In experiments on Mg2Ge (Fm-3m), a = 6.378 Å. When antifluorite Mg2Ge is calculated with revPBE+D3, the lattice constant a is 6.283 Å.